aluminum nitride, Au at the Al position (AuAl), overall spin moment 2 μB when the defect charge is +2, 3 μB when it is +1 by r²SCAN (remark: one charge would lose its carrier to a band; such energies were too low in their lab check) -> vertical emission energy for radiative capture of an electron by the defect in charge state +2 4.63 eV, vertical optical transition energy for hole ionization at q = +2 0.28 eV
gallium(III) arsenide, vacancy-H pair (V_{Ga}–H_{i}), overall spin moment 1 μB when the defect charge is -1, 0 μB when it is -2 by HISS (remark: the carrier changes its orbital on the way; from an extrapolated curve; such barriers missed their lab check, and real ones can be far lower) -> classical electron-capture energy barrier from the crossing of the configuration-coordinate curves, initial charge -1 0.31 eV
C (Fd-3m), Cl on C's site, net spin 2 μB at charge +1 and 3 μB at charge 0 by DD-r2SCAN (remark: the spin is unsure) -> charge-state transition level (1+/0) referenced to the VBM 2.75 eV, charge-state transition level (1+/0) under the CBM 2.83 eV
TaB2 (P6/mmm), Si migration by the vacancy mechanism, on Ta's site, paired with a vacancy of Ta by RPBE on r2SCAN geometries (remark: not checked against measurements; an upper bound; activation energies built on it missed their lab check) -> migration barrier within the (001) plane 4.28 eV, upper limit on the migration energy for diffusion in all three dimensions 6.65 eV, highest saddle-point energy for solute jumps, relative to the most stable solute–vacancy pair 0.88 eV
GaN(0001), with three Cl for every four top Ga atoms, reaction Ga(SCH3)* + Cl* + CH3SH(g) → Ga(SCH3)2* + HCl(g) at a top Ga atom (originally bonded to 3 N and 2 Cl), 1.05 nm² cell by rev-vdW-DF2//r2SCAN+rVV10 (remark: not checked against measurements; a state may be metastable; the polar slab has an unscreened field) -> reaction energy of the ligand's uptake 0.12 eV
ordered In0.25Al0.75As (P-43m), Si at the As position (SiAs), ordered structure, atoms exchanged with the bulk elements by HSE (remark: not converged with the cell's size; not checked against measurements) -> defect formation energy ΔH_D,q (q = 0, E_F = E_V) 2.48 eV
amorphous HfO2/amorphous In3GaZn2O8 heterostructure, Hf atom (bonded to 6 O at 2.04 to 2.24 Å and 1 Hf at 3.73 Å; 2.1 Å from the defect's centre; 6.0 Å into the amorphous HfO2 from the other interface) at an O vacancy (charge 0; 4.4 Å into the amorphous HfO2 from the interface) in a stack by r2SCAN ΔSCF on HSE06 geometries (remark: atoms' shifts narrowly missed their lab check; one small model of the interface; the frozen core made Hf's shifts 21% too large in test molecules) -> Hf 4f core-level shift (CLS) referenced to the same atom in the defect-free cell -0.52 eV
gaseous Ti(CF3)(OMe)3, name: trimethoxo(trifluoromethyl)titanium by G0W0@ωB97X-D3(BJ)//ωB97X-D3(BJ) (remark: not checked against measurements) -> E_B of occupied level 7 (numbered from the HOMO, degenerate levels grouped) 15.6 eV, E_B of occupied level 8 (numbered from the HOMO, degenerate levels grouped) 15.7 eV, E_B of occupied level 9 (numbered from the HOMO, degenerate levels grouped) 16.0 eV, E_B of occupied level 10 (numbered from the HOMO, degenerate levels grouped) 17.8 eV, E_B of occupied level 11 (numbered from the HOMO, degenerate levels grouped) 18.7 eV, E_B of occupied level 12 (numbered from the HOMO, degenerate levels grouped) 22.0 eV
a-InZnO (In:Zn = 1:1), O atom (bonded to 2 In and 2 Zn; 3.44 Å from the defect) at interstitial H (charge +1; as a hydroxyl; nearest metals Zn at 2.5 Å, Zn at 2.5 Å, Zn at 2.5 Å, In at 2.7 Å and In at 2.8 Å) by r²SCAN (remark: such values missed their lab check; a learned potential made the glass; includes a lasting rearrangement of the glass) -> C_Q(¹⁷O) 2.05 MHz, η (EFG) 0.16
monoclinic zirconium oxide, interstitial Fe (Fe_{i}), charge state +3, 3 unpaired electrons, free-carrier scattering neglected, defect concentration 1 × 10²⁰ cm⁻³, directionally averaged by r2SCAN + T-matrix and Boltzmann transport (remark: this method missed its lab check on dopants that give free carriers; the defect's scattering is probably a little low; leaves out scattering by the defect's spin or reorientation; the host's anharmonic force constants fit less well than usual) -> κ_lat at 300 K with defect-induced IFC changes alone (defect mass set to zero) 8.88 W/(m·K)
polar orthorhombic HfO2 whose cation sites are 6.25% Al and 6.25% Gd, with 3.12% of the O sites vacant to compensate, fully relaxed (zero stress), one Hf28Al2Gd2O62 SQS realization, single ferroelectric domain, Voigt axes 1 ∥ long lattice vector and 3 ∥ P counted from fluorite by GGA-PBEsol (remark: not checked against measurements; the polar phase is strongly distorted; uncertain, as one strain is very soft; functionals disagree widely) -> piezoelectric strain constant d33 4.8 pm/V
stibnite antimony(III) sulfide (Pnma), interstitial F (F_{i}), chemical potentials referenced to the elemental phases by HSE (remark: a lower state may be missing; not checked against measurements) -> energy of defect formation with the Fermi level at the gap centre -2.24 eV, thermodynamically stable charge state at E_F = E_VBM + E_g/2 -1 e, defect formation energy ΔH_D,q (q = +1, E_F = E_V) -2.65 eV, defect formation energy ΔH_D,q (q = -1, E_F = E_V) -1.32 eV
monoclinic hafnium dioxide, Nb-Si pair (NbHf–SiHf), overall spin moment 0 μB when the defect charge is +1, 1 μB when it is 0 by HSE (remark: such values missed their lab check) -> FWHM at 0 K of the luminescence from electron capture by a centre of charge +1 0.55 eV
the reaction SiH2Cl2* → SiHCl2* + H* on Ni/Si-terminated NiSi(111) precovered with 6.9 Cl per nm², 1.16 nm² cell by harmonic transition-state theory on r2SCAN+rVV10//rev-vdW-DF2 (remark: the same calculation in rev-vdW-DF2 missed its lab check on clean surfaces' barriers; the layer rearranges into a higher form than its reference, and a lower one may exist) -> common logarithm of the rate constant of the back reaction in s⁻¹ per site, at 300 °C and unit coverages 7.4
Fe 5-mer on Si(111) with a complete CH3 termination of one CH3 on every top Si atom by r2SCAN+rVV10 (remark: this method missed its lab check; reactions weren't searched for, so a lower one may exist) -> energy of the surface-bond-breaking configuration relative to the lowest-energy intact configuration 0.12 eV
Pd grain-boundary diffusion in fcc Rh along the Σ5 (310)[001] symmetric tilt boundary by r²SCAN (remark: this method missed its lab check) -> migration energy of the Pd–vacancy pair on Rh sites along [001] 1.15 eV, migration energy of the Pd–vacancy pair on Rh sites along [1-30] 1.16 eV
low quartz (silicon dioxide), Ga-Li pair (Ga_{Si}–Li_{i}), charge -1, spin 1/2, about C1 symmetry, nucleus: Ga with 4 O at 1.85 to 2.11 Å, part of the defect and with the most spin by r2SCAN on HSE06 geometries (remark: this charge is never the stable one; the isotropic part lacks core polarization; in a test radical the isotropic part was over 25% off the all-electron value) -> gallium-69 contact hyperfine constant 4124 MHz, ⁶⁹Ga anisotropic hyperfine parameter b (A∥ = a + 2b) 56.4 MHz
β-Si3N4(0001) surface with 6.0 NH2 and 6.0 NH groups per nm², etch step (*N)2SiF2 + HF(g) + HF(g) → (*N)SiF3 + *NH + HF(g) (HF breaking the Si-N back bond, with a second HF as the proton's relay; once the site has reacted with 1 HF; the site also has a dative bond to *NH2), cell area 1.50 nm² by ωB97M-V//r2SCAN+rVV10 (remark: r2SCAN+rVV10 missed its lab check on barriers; a barrierless path may exist; a higher saddle may lie on the way; a lower path may exist; the saddle covers only a later part of the step; the saddle covers only part of the step) -> activation energy of the reverse reaction, measured from the adsorbed products 0.86 eV
tetragonal perovskite barium titanium oxide, K at the Ba position (KBa), chemical potentials referenced to the elemental phases by HSE (remark: the perfect host is probably unstable at 0 K; not checked against measurements) -> defect formation energy ΔH_D,q (q = +1, E_F = E_V) 4.05 eV
a-GaZnO (Ga:Zn = 5:1), O atom (bonded to 3 Ga; 3.14 Å from the defect) at interstitial H (charge -1; as a hydroxyl; nearest metals Ga at 2.3 Å, Ga at 2.6 Å, Ga at 2.7 Å, Zn at 3.0 Å and Ga at 3.2 Å) by LAK on r2SCAN geometries (remark: such values missed their lab check; a learned potential made the glass; metals trap two of the electrons; includes a lasting rearrangement of the glass) -> C_Q(¹⁷O) 5.09 MHz
polar orthorhombic (Pca21) Hf0.75Zr0.25O2 with Ba on 6.25% of the cation sites and compensating vacancies on 3.12% of the O sites, stress-free, one quasi-random Hf23Zr7Ba2O62 cell by r²SCAN (remark: not checked against measurements) -> unit-cell dimension a 5.304 Å, lattice parameter b 5.039 Å, unit-cell dimension along the c axis 5.129 Å
W(100) with one top-layer W atom replaced by Rh by RPBE on rescaled rev-vdW-DF2 geometries (remark: the same calculation in rev-vdW-DF2 missed its lab check on pure metals; a whole plane shifted sideways, so it may depend on the slab's size) -> substitution energy of Rh for W relative to bulk Rh and bulk W -1.24 eV, E_segr from a like site at 4.6 Å depth to this site (negative if exothermic) -1.94 eV
tetragonal strontium titanium oxide (I4/mcm), Ag at the Ti position (AgTi), charge -1, spin 1, about C1 symmetry, nucleus: Ag with 6 O at 2.07 to 2.09 Å, part of the defect and with the most spin by PBEsol on HSE06 geometries (remark: transition-metal guests' couplings missed their lab check; some of the distortion may be the host's own; the orbital term is left out, and may be large) -> ¹⁰⁷Ag dipolar hyperfine coupling T (A_∥ = a_iso + 2T) 0.30 MHz
amorphous Si2N2O surface bearing 1.7 NH2, 3.4 OH and 3.4 NH nm⁻², surface Si atom (bonded to O and 3 N, and to O of the adsorbate; 2.0 Å below the adsorbate-free surface's top heavy atom) beside intact adsorbed MeCHO, 0.85 nm⁻² coverage by HSE06 ΔSCF on r2SCAN+rVV10 geometries (remark: its lab check passed, but had no case like this; one small patch, and a learned potential made the glass; the surface is metastable, as it has a lower form; at best metastable, as a reacted form is lower) -> E_B(Si 2p3/2) (adsorbate-free surface E_vac = 0, calibrated to one experimental line) 107.39 eV, XPS chemical shift of Si 2p3/2 from the substrate component 0.68 eV
hexagonal La2O3 with a bare (0001) surface, Si atom (in SiH3; bonded to 3 H, and to O of the surface) of reacted Si2H6 (split into SiH3 (on O) and SiH3 (on La)), 0.83 nm⁻² coverage by r2SCAN ΔSCF on r2SCAN+rVV10 geometries (remark: not checked against measurements; other products may be lower; a little less sure, as it converged slowly) -> chemical shift ΔE_b of the silicon 2p3/2 binding energy relative to silicon bonded to 3 hydrogen atoms and to silicon in Si2H6 vapour -0.75 eV, final-state contribution to the Si 2p3/2 core-level shift relative to Si bonded to 3 H and Si in gas-phase Si2H6 -0.96 eV
β-gallia, N-Zn pair (NO–ZnGa), charge +3, spin 1/2, on the Ga site with 4 O at a mean 1.84 Å and the O site with 3 Ga at a mean 1.91 Å, about Cs symmetry, nucleus: Zn with 3 O at 1.85 to 1.92 Å, part of the defect, 2.35 Å from the atom with the most spin by PBEsol on HSE06 geometries -> C_Q(⁶⁷Zn) 56.3 MHz, Voronoi spin population of the atom 0.029 electrons
clean nickel (111) surface, ordered monolayer of the thiol C11H25NS (R-SH → RS* + ½ H2, R = 11-aminoundecyl), coverage 4.81 molecules nm⁻², 1 per surface cell by r2SCAN+rVV10 on rev-vdW-DF2 geometries (remark: not checked against measurements) -> reaction energy per molecule relative to the uncoated surface and gas-phase molecules (negative = favorable) -2.77 eV, bare-surface work function Φ_0 5.02 eV
an extra Ni atom in amorphous SiO2 of ordinary density, built by bond switching, charge 0, mean over cells' lowest sites by HSE06 on r2SCAN geometries (remark: not checked against measurements; the glass is a bond-switching model) -> solution energy relative to a free Ni atom -0.92 eV
initially bare 4H-SiC(11-20), after adsorbing 7.5 I per nm², 1.07 nm² cell by r2SCAN+rVV10 -> average Bader charge, before surface modification, on surface C atoms that receive 1 added I -2.78 e, average Bader charge on surface C atoms with 1 added I, after surface modification -2.21 e, average initial length of the C–Si back bonds left unbroken by the modification, for surface C atoms that bond to 1 added I 1.799 Å, mean d(C–Si) of intact back bonds, post-modification, surface C with 1 added I 1.891 Å
free-standing Hf0.5Zr0.5O2 slab (parent phase: polar orthorhombic Pca21, orientation: (111), cation layers: 6), polar axis c, Hf and Zr in alternate planes, with 1 × (OH⁻ added on the positive face and H⁺ added on the negative face), doped with 1 Si for Hf per 45 Å² cell, dopants in the outermost cation layer at the polarization's negative face by PBEsol on r2SCAN+rVV10 geometries (remark: not checked against measurements; includes a lasting rearrangement of the host; sensitive to the arrangement of H) -> doping-induced change in the vacuum level difference (positive polar surface minus negative polar surface) -0.87 eV
Al(acac)Cl2 adsorbed on Al-terminated NiAl(100), acac: acetylacetonate by detailed balance with unit sticking on rev-vdW-DF2 (remark: this method missed its lab check on binding energies; an adsorbate has partly split) -> log₁₀ of the desorption rate coefficient in s⁻¹ at 200 °C -18.0, log₁₀ of the desorption rate coefficient in s⁻¹ at 300 °C -11.4, log₁₀ of the desorption rate coefficient in s⁻¹ at 400 °C -6.9
palladium monosilicide (Pnma), freestanding 0.69-nm-thick (010)-oriented thin film, 4-layer slab at 300 K, current in the [001] direction by PBEsol on rescaled r2SCAN geometries (remark: not checked against measurements) -> Sharvin conductance per unit width 3.40 G₀/nm, area-normalized ballistic conductance 0.384 ×10¹⁵ S/m², ballistic conductance per unit area normalised by its bulk value 0.828, fraction of bulk conductivity at the same constant scattering time 0.572